compound & case & method & remark & lowest principal value of the elastic dipole (positive if it expands the crystal) (charge +1, Fermi level at the valence band top) [eV] & middle principal value of the elastic dipole (positive if it expands the crystal) (charge +1, Fermi level at the valence band top) [eV] & highest principal value of the elastic dipole (positive if it expands the crystal) (charge +1, Fermi level at the valence band top) [eV] \\
\hline
anatase (titanium(IV) oxide) & fluorine incorporated on the oxygen sublattice, minimum-energy configuration at every charge state & r2SCAN meta-GGA & not checked against measurements & 2.1 & 2.6 & 2.7 \\